First-principles data

crystal, space group, system, theory, remark, result
normal Si–Si bond in the vicinity of the Si₀.₇₅Ge₀.₂₅(001)/SiO₂ interface (Si₀.₇₅Ge₀.₂₅ at the in-plane lattice constant of Si), -, "1.5 Å into the Si0.75Ge0.25 from interface 1, total charge 0, reaction: Si-Si + H2 → Si-H + H-Si", DFT (r2SCAN), one path at one site in one model; only H's modes are counted; not checked against measurements, "zero-point energy contribution to the forward reaction barrier for hydrogen (¹H) -0.099 eV; zero-point energy correction to the forward activation energy, with deuterium -0.070 eV; zero-point shift of the backward barrier, protium -0.177 eV; ΔZPE of the reverse barrier with deuterium -0.125 eV; ΔZPE of reaction for H 0.078 eV; ΔE_ZPE (reaction, D) 0.055 eV"
interstitially incorporated Ga in amorphous Pd₈₀Si₂₀, -, "initially placed in the largest voids and relaxed, averaged over sites", PBEsol on r2SCAN geometries, not checked against measurements; a learned potential made the glass, heat of solution relative to bulk Ga -1.06 eV
the gas-phase reaction BH2N(C(CH3)(NCH3))(CH3) → BHN(C(CH3)(NCH3))(CH3) + H, -, -, a collision-limit estimate on ωB97M(2)//PBE0-D3(BJ) with Lindemann falloff, not checked against measurements, "log10 of an upper bound on the rate constant in s⁻¹ at 300 °C, in 100 Pa of N₂ -15.6"
Si/Au(111) (single adatom), -, -, transition-state theory on RPBE with r2SCAN+rVV10's prefactor, "the same calculation in r2SCAN+rVV10 missed its lab check on barriers; only a scale, as the barrier is under 3 kT", Γ_hop per path in the easiest direction at 400 °C 3.4e+11 s⁻¹
ordered Hf₀.₅Zr₀.₅O₂, "Pc, no. 7", "La–W defect pair (La_Zr–W_Hf), polar orthorhombic phase, Hf and Zr in alternate (001) planes, charge -2, spin 3/2, about C1 symmetry, nucleus: Zr with 7 O at 2.05 to 2.25 Å, 3.38 Å from the atom with the most spin", DD-PBE0 on HSE06 geometries, hardly checked against measurements for such a metal; the isotropic part is numerically unsure by about 3 MHz; the isotropic part lacks core polarization, a_iso(⁹¹Zr) -5.40 MHz
"isolated Ti_ad on Rh(111) (biaxial tension, ε = 3%)", -, -, DFT (PBEsol), -, "d_min(adatom–Rh) at the lowest-energy adsorption site 2.28 Å; adatom height at the lowest-energy site, relative to the outermost atom of the clean surface 1.57 Å; Bader partial charge at the energetically preferred site 1.14 e; abs(μ_spin) on the adatom (Hirshfeld, lowest site) 0.00 μB; hcp versus fcc hollow energy difference, hcp minus fcc -0.267 eV"
elementary step Ir(CH₂CHCH₂)(CO)₃* → Ir(CH₂CHCH₂)(CO)₂* + CO* on Ir(211) in the presence of 7.7 preadsorbed CO per nm², -, surface cell area 1.82 nm², rev-vdW-DF2, this method missed its lab check on clean surfaces' barriers, transition-state energy referenced to the vapour-phase reactant -2.57 eV
"a Si dangling bond (backed by one Ge, one O and one Si) near the interface of HfO2/SiO2 on Si0.75Ge0.25(001) strained to Si", -, "0.6 Å into the Si0.75Ge0.25 from interface 1, the upper (001) face of Si0.75Ge0.25 against SiO2, total charge 0, reaction: Si• + H2O → Si-OH + H", LC-ωPBE, "one path at one site in one model; the released atom ends up bonded, not free; an end point may not be fully relaxed; the path dips below its start; the path dips below its end; the products have a lower arrangement; not checked against measurements", ΔE_rxn -0.13 eV
clean h-La₂O₃(0001) surface, -, "ordered monolayer of the carboxylic acid C19H38O2 (R-COOH → RCOO* + H*, R = octadecyl, H* on a surface anion), 4.99 × 10¹⁴ molecules/cm², 2 per cell", BEEF-vdW on rev-vdW-DF2 geometries, this kind of calculation missed its lab check; such changes were mostly too negative; includes a rearrangement of the surface, "work function change upon coating (vacuum level shift, no band bending) -0.26 eV"
rutile germanium dioxide, "P4₂/mnm, no. 136", "Sb–vacancy defect pair (Sb_Ge–Vac_Ge), charge -3, atom: Sb with 6 O at 1.86 to 2.05 Å, part of the defect", r2SCAN ΔSCF, "such values missed their lab check, which had only other elements", "Sb 3d core-level shift with respect to Sb_Ge in the +1 charge state -1.82 eV; initial-state term of ΔE_B(Sb 3d) (reference: Sb on the Ge site, defect charge +1) -1.84 eV; final-state relaxation contribution to the Sb 3d BE shift (reference: Sb on the Ge sublattice at charge +1) 0.02 eV"
rocksalt magnesium oxide, -, "B–vacancy defect pair (B_Mg–Vac_O), charge 0, Cs symmetry, local vibrational mode: the 2nd highest of 2, an asymmetric O-B-O stretch", HSE06 at r2SCAN's lattice, "its lab check passed, but had no case like this; may lie within the host's longitudinal optical band", harmonic vibrational frequency 808 cm-1
Pca2_1 HfO₂ (111) slab in vacuum (6 cation layers), -, "polar axis c, with 1 × (OH⁻ added on the positive face and H⁺ added on the negative face), doped with 2 N for O and 1 O vacancy per 45 Å² cell, dopants in the outermost cation layer at the polarization's positive face", r2SCAN+rVV10, not checked against measurements; includes a lasting rearrangement of the host; sensitive to the arrangement of H, change in vacuum-level offset upon doping (positive-polarization face minus negative-polarization face) 0.04 eV
regular Si-Si bond with added H and F near the interface of Si4O5N2 on Si(001), -, distance from interface 1 into the Si: 1.0 Å, HISS, one site in one model; shallow levels aren't counted, equilibrium charge state at E_F = E_VBM of Si 2 e; most stable charge state for a Fermi level at the Si conduction-band edge 0.00 e
clean rutile TiO₂ (110) surface, -, "ordered monolayer of the thiol C11H24S (R-SH → RS* + H*, R = undecyl, H* on a surface anion), 5.23 × 10¹⁴ molecules/cm², 2 per cell", rev-vdW-DF2, "this kind of calculation missed its lab check; sensitive to the slab's thickness; not every molecule is bonded to the surface; protons moved, so the layer isn't quite the equation's product", "SAM thickness (uncoated surface's top atom to molecules' top atom, H atoms excluded) 14.3 Å"
diamond (carbon), -, "substitutional Li atom (Li_C), total magnetization (μB): 3 for q = 0, 2 for q = -1", hybrid DFT (HSE06), the spin is unsure, (−1/0) charge transition level above the VBM 2.36 eV; (−1/0) charge transition level below the CBM 2.94 eV
"aqueous conversion of [Cu(HO2)(H2O2)(O2)(H2O)] (square planar, triplet, ligand bound by 2 O and 1 OH, protonated at O ×2 and coordinated O) to [Cu(HO2)(H2O2)(O2)(H2O)] (square pyramidal, singlet, ligand bound by 3 O and 1 OH, protonated at O ×2 and coordinated O)", -, "ligand, in any protonation state: peroxide", r2SCAN-D4/SMD//B3LYP-D4 with no outer waters, "not checked against measurements; a ligand is largely a radical, so the oxidation state is only formal", "standard Gibbs energy change (ΔG°, 25 °C) 13.4 kJ/mol"
pristine β-Si₃N₄(0001), -, "surface Si atom (bonded to 3 N, and to O of the adsorbate; 0.3 Å below the adsorbate-free surface's top heavy atom) beside intact adsorbed Ti(OiPr)4, surface coverage 0.67 nm⁻²", HSE06 ΔSCF on r2SCAN+rVV10 geometries, "its lab check passed, but had no case like this; the surface is metastable, as it has a lower form", "E_B(Si 2p3/2) (adsorbate-free surface E_vac = 0, calibrated to one experimental line) 107.70 eV; ΔBE(Si 2p3/2) vs. the substrate peak 0.88 eV"
monoclinic zirconia, "P2₁/c, no. 14", "La–La defect pair (La_Zr–La_Zr), charge -1, spin 1/2, about C1 symmetry, nucleus: O with 2 Zr at 2.09 to 2.15 Å and 2 La at 2.39 to 2.40 Å, 2.52 Å from the atom with the most spin", DD-PBE0 on HSE06 geometries, this charge is never the stable one, ¹⁷O isotropic hyperfine coupling constant -6.67 MHz; anisotropic ¹⁷O hyperfine coupling constant b (A∥ = a + 2b) -9.46 MHz; spin-up minus spin-down electron count in the atom's Voronoi cell 0.052 electrons
amorphous HfO₂ film on a monolayer of WS₂, -, S atom (bonded to 3 W at 2.36 to 2.37 Å; 3.2 Å from the defect's centre; 1.4 Å into the monolayer WS2 from the other interface) at an S vacancy (charge 0; 1.5 Å into the monolayer WS2 from the interface) in a stack, PBEsol ΔSCF on HSE06+D3(BJ) geometries, atoms' shifts narrowly missed their lab check; one small model of the interface, S 2p BE shift with respect to the mean line of pristine 1L WS₂ -0.18 eV; initial-state part of the S 2p shift (relative to the mean line inside the monolayer WS2 without the defect) -0.19 eV; final-state (screening) part of the S 2p shift (relative to the mean line inside the monolayer WS2 without the defect) 0.01 eV
zincite (zinc oxide), -, "Te atom occupying an O lattice site (Te_O), charge +1, spin 1/2, about C1 symmetry, nucleus: Zn with 3 O at 1.93 to 1.94 Å and 1 Te at 2.53 Å, 2.53 Å from the atom with the most spin", r2SCAN on HSE06 geometries, the isotropic part lacks core polarization, ⁶⁷Zn isotropic hyperfine interaction A_iso -12.3 MHz; axial hyperfine parameter b(⁶⁷Zn) (where A∥ = a + 2b) 3.45 MHz
In-Ga-O in the amorphous phase (In:Ga at. ratio 1:1), -, "In atom (bonded to 6 O at 2.06 to 2.42 Å), defect-free, melt-quenched sample 5", r2SCAN with semicore states, "such values missed their lab check, which had only other elements; a learned potential made the glass", C_Q(¹¹⁵In) -100 MHz
substitutional Cl at the O site in a-InGaZnO with In:Ga:Zn = 5:1:3, -, "original O-site coordination: 1 Zn + 3 In at 2.10, 2.10, 2.12 and 2.33 Å, respectively", HISS, a learned potential made the glass; not checked against measurements; one site in one model; includes a lasting rearrangement of the glass, reaction energy ΔE for V_O (charge 0) + ½Cl₂ → filled site (charge +1) with E_F at the conduction band minimum (negative if favourable) -2.05 eV; reaction energy ΔE for V_O (charge +2) + ½Cl₂ → filled site (charge +1) with E_F at the conduction band minimum (negative if favourable) -2.50 eV
"ZrSSe(S-Zr-Se)/SnS₂ in AbC CbA stacking, ZrSSe on top and its atoms listed from the bottom", -, "anion positions in capital letters, lowest plane first, strained to remove the lattice mismatch", optB86b-vdW, not checked against measurements; sensitive to the choice of valence shells, energy measured from that of the AbC AcB stacking sequence 63.76 meV per unit cell; vdW gap d_vdW (atomic plane to atomic plane) 3.545 Å
diamond cubic silicon, -, "Au–Ga defect pair (Au_Si–Ga_Si), total magnetization (μB): 1 for q = +1, 2 for q = 0", DD-r2SCAN + one-dimensional multiphonon theory with HSE06 coupling, "the spin is unsure; from an extrapolated curve; such values missed their lab check badly, and real capture can be far faster", "direct multiphonon-emission cross section for valence-band hole capture at 300 K, q = 0 4.5e-15 cm²"
near-interface H interstitial in the o-HfO₂(100)/a-SiO₂ stack, -, "1.0 Å into the amorphous SiO2 from interface 2, bonded to 1 O at charge +1, bonded to 1 Hf + 1 Si at charge -1, Fermi level at the VBM of orthorhombic HfO2, against H2 molecules", DFT (r2SCAN), one site in one model; not checked against measurements, formation energy of the defect with charge q = +1 -3.59 eV; formation energy of the defect with charge q = -1 3.80 eV
"vacant Al site close to the coherent, pseudomorphic Al₀.₅Ga₀.₅N/GaN(0001) interface", -, "6.0 Å into the Al0.5Ga0.5N from interface 2, the N face, (000-1), of GaN against Al0.5Ga0.5N, at a site bonded to 4 N, Fermi level at the VBM of GaN, against fcc Al", DFT (r2SCAN), one site in one model; a broken-symmetry spin state; not checked against measurements, formation energy of the defect with charge q = +1 9.51 eV
reaction Al(iPr-amd)* → Al* + iPr-amd* on Al/Cu-terminated θ-CuAl2(101), -, "iPr-amd: N,N'-diisopropylacetamidinate", optB88-vdW//rev-vdW-DF2, the same calculation in rev-vdW-DF2 missed its lab check; the saddle has no imaginary mode on a rigid slab; the surface itself rearranges, "intrinsic activation energy of the surface step, from the adsorbed reactant 0.54 eV"
a shorted capacitor of polar (Pca21) HfO2 (001) between O-ended IrO2(100) electrodes, -, "8 cation planes thick, rutile IrO2 strained to fit the film, abrupt single-domain model, polarization counted from cubic fluorite, polarized from bottom to top, with one O moved from the film's outermost layer into the electrode at the top interface, one per 79 Å², neutral cell, planes counted from the interface that the polarization points away from", r2SCAN+rVV10, not checked against measurements; the electrode is strained by up to 5.1%; the film became distorted at an interface, layer-resolved density of states at E_F for cation layer 1 0.063 per eV per cation; layer-resolved density of states at E_F for cation layer 2 0.0040 per eV per cation; layer-resolved density of states at E_F for cation layer 3 0.00051 per eV per cation; layer-resolved density of states at E_F for cation layer 4 3.6e-05 per eV per cation; layer-resolved density of states at E_F for cation layer 5 1.7e-05 per eV per cation; layer-resolved density of states at E_F for cation layer 6 0.00016 per eV per cation
one Cd atom on free-standing monolayer 1H-TaS2 with O in place of one S of the upper face, -, -, RPBE on rev-vdW-DF2 geometries, not checked against measurements, "penetration barrier from above, relative to the landing site 3.81 eV; through-layer migration barrier for an atom landing on the lower face, relative to its landing site 3.90 eV"
(101̄0) surface of GaN with one NH₂ group bonded to each outermost gallium and one hydrogen atom to each outermost nitrogen, -, "gain peak (mostly the antisymmetric N-H stretch of hydrogen-bonded NH2 bonded to Ga) in the infrared difference spectrum (after less before, reacting groups only, field normal to the surface, 20 cm-1 line width) of the step N-H* + SiMe3(NMe2) → N-SiMe3* + HNMe2, cell area 1.0 nm²", r2SCAN+rVV10, the product may have lower forms, harmonic frequency 3550 cm-1
Pca2_1 HfO₂ (100) slab in vacuum (6 cation layers), -, "polarization along c, 1×2 in-plane cell, no adsorbates, 1 Ce-for-Hf substitutions per 51 Å² cell, dopants one cation layer below the surface", r2SCAN+rVV10, this method missed its lab check, "Ce segregation energy from the middle of the slab, negative values favourable -0.115 eV per Ce"
layered Ruddlesden-Popper perovskite Sr₃Ti₂O₇, -, "(001) film coherently strained by +1% in plane, I4/mmm, undistorted RP cell frame with a ≤ b", r2SCAN+rVV10, this method missed its lab check; functionals disagree on whether it's polar; r2SCAN+rVV10 missed a lab check of how strain shifts anatase's soft mode, proportion of the ionic dielectric response along a arising from the soft phonon 0.99; soft-mode share of the b-axis lattice permittivity 0.99